First-principles data

clean Mo(100) + 15.2 S/nm², recoil ejection of S from the surface, 0.79 nm² slab at 0 K, outermost S launched along the outward normal, 3 bonds to substrate Mo
functional: r2SCAN molecular dynamics
remark: not checked against measurements
estimated residual outward kinetic energy of S after escape, for a recoil energy of 6.365 eV: 0.13 eV
estimated residual outward kinetic energy of S after escape, for a recoil energy of 8.638 eV: 2.54 eV